DFT results

* C13H15NO4 (P-1): r²SCAN+rVV10 volume 8.8 Å3/atom